r2SCAN with semicore states predicts that an O atom (bonded to 2 In, 1 Ga and 1 Zn at 1.87 to 2.16 Å) in amorphous InGaZnO4 with a low mass density of 5.53 g cm⁻³ (quenched structure 1, no defects) (remark: such values missed their lab check; a learned potential made the glass) has a ¹⁷O quadrupole coupling C_Q (eQV_zz/h) of -2.32 MHz.
DFT-PBEsol gives Al on Mo's site paired with one Mo vacancy in Mo3Al (Pm-3n) (remark: not checked against measurements) a complex binding energy (Mo vacancy and Al on Mo's site, > 0 is attractive) of 0.74 eV.